We ran vdW-DF2 on hexagonal SrMgAl4 (P6/mmm, hexagonal) and found that its ΔEf is -0.24 eV per atom.
When Sn substituting for Zr in ZrTi2TaN4 (P2/m) (1 in 4) is calculated with PBEsol, the energy of substitution is 6.43 eV.
When the (001) facet of monoclinic CoTi2Se4 (C2/m, monoclinic) (t_film = 10.7 Å) is calculated with SevenNet-0 (machine-learned potential), the surface energy is 0.88 J/m².
When a chromium dopant on a vanadium site in orthorhombic TaVO5 (Pnma, orthorhombic) (1-in-4 replacement) is calculated with r2SCAN+rVV10, the total spin moment per cell is 1 μB and the max. atomic spin moment ms is 0.768 μB.
We ran PBEsol on the (110) facet of orthorhombic ordered InTe0.5S0.5 (Pmn2_1, orthorhombic) (t_film = 12.5 Å) (remark: doubtful) and found that its calculated E_gap is 1.00 eV.
We ran HSE06 on an aluminum dopant on a silicon site in hexagonal SrCu3Si2 (P6_3/mmc, hexagonal) (1-in-12 replacement) and found that its electronic density of states near the Fermi level (within about 0.4 eV) is 0.317 states/eV per atom.
We ran r2SCAN on monoclinic ordered In0.6Ga0.4As0.4P0.2Sb0.4 (C2, monoclinic) and found that its cell volume per atom is 28.0 Å³/atom.
When monoclinic ordered In0.5Al0.5Se0.75S0.25 (Cm, monoclinic) is calculated with r2SCAN (remark: doubtful: the cell and its end members may not have kept one structure), the energy of mixing ΔE_mix (reference states: InAlS2 and InAlSe2, both in space group C2/m) is 5.724 meV per atom.
We ran r2SCAN on a platinum dopant on a silver site in tetragonal AgCuAsO4 (I-4, tetragonal) (1-in-4 replacement) and found that its lattice constant a is 5.655 Å, its c-axis lattice parameter is 5.787 Å, its ⟨dNN⟩ (dopant site, 4-fold coordination) is 2.101 Å and its volume change per atom is -2.237 %.
When orthorhombic Ba2AuSe (Pmmn, orthorhombic) is calculated with PET-OMat-S (machine-learned potential) (remark: without LO-TO splitting), the ω_max(Γ) is 110 cm^-1.
We ran HSE12 on a (110) surface slab of MgScGa (film thickness ~9 Å) and found that its calculated E_gap is 0.53 eV.
We ran HSE06+D3 on a 2D slab of orthorhombic vanadium(IV) oxyfluoride (Imm2, orthorhombic) (3L) and found that its energy of cleavage is 0.22 J/m².
When a germanium dopant on an indium site in rhombohedral ordered Sc0.6In0.2Ga0.2N (R3m, rhombohedral) (1-in-4 replacement) is calculated with PBEsol (remark: doubtful), the energy of substitution is 0.04 eV.
We ran r2SCAN on orthorhombic ordered CdS0.25Se0.25Te0.5 (Amm2, orthorhombic) (remark: doubtful: it includes the strain energy of another functional's geometry) and found that its ΔEf is -0.64 eV per atom.
When a neutral gold vacancy defect (13-fold site) in tetragonal NiAu3 (P4/mmm, tetragonal) (32-site supercell) is calculated with r2SCAN (remark: doubtful: the average over energy may be far from the value at the Fermi level itself, and can even change the other way), the electronic density of states near the Fermi level (within about 0.4 eV) is 0.995 states/eV per atom.
When an aluminum dopant on a niobium site in A15 triniobium germanide (1-in-24 replacement) is calculated with HSE06, the energy of substitution is -0.37 eV.
When a neutral hydrogen interstitial in monoclinic BaMnAs2O8 (C2/m, monoclinic) (36-site supercell) is calculated with HSE06 (remark: not the ground state), the calculated largest spacing between adjacent energy levels near the Fermi level is 2.332 eV, the calculated energy gap between occupied and unoccupied states is 2.332 eV, the total spin moment per cell is 10 μB and the max. atomic spin moment ms is 3.433 μB.
We ran r2SCAN on orthorhombic HfSc5Au8 (Cmmm, orthorhombic) and found that its energy of mixing ΔE_mix (reference states: Sc3Au4 and Hf3Au4, both in space group I4/mmm) is 25.67 meV per atom.
We ran r2SCAN on the (100) surface of BaAg2Zn2 (I4/mmm) (9.4 Å film) and found that its mean distance to the closest neighbouring atom is 2.756 Å, its film thickness (nucleus to nucleus) is 7.155 Å and its separation of the closest pair of atoms is 2.496 Å.
When monoclinic MgHgZnTe3 (Cm, monoclinic) is calculated with BEEF-vdW (remark: doubtful: it includes the strain energy of another functional's geometry), the ΔEf is -0.44 eV per atom.
We ran r2SCAN on the neutral fluorine self-interstitial in trigonal NaSnGaF6 (P312, trigonal) (27-site supercell) and found that its total spin moment per cell is 1 μB and its max. atomic spin moment ms is 0.228 μB.
We ran r2SCAN on D019 Mg3Y and found that its lattice constant a is 6.699 Å and its c-axis lattice parameter is 5.161 Å.
When the (010) surface of GdSeO3Cl (Pnma) (3.5 Å film) is calculated with HSE06, the calculated E_gap is 5.99 eV.
We ran SevenNet-l3i5 (machine-learned potential) on orthorhombic ordered Cs0.25Rb0.75BrF (Amm2, orthorhombic) and found that its compression modulus is 16 GPa.